formula  case  functional  remark  ΔG(TS3, Ge–O cleavage) vs. separated reactants at 25 °C [kJ mol⁻¹]
breaking of the Ge-O bond in a cluster model of GeO₂, Ge(OH)₃-OGe(OH)₃, on reaction with HF in the aqueous phase  associative pathway, 2 additional explicit waters, etchant concentration 1 mol/L  ωB97M-V/C-PCM//B3LYP-D4  this method missed its lab check; the vibrations don't confirm a saddle  19.0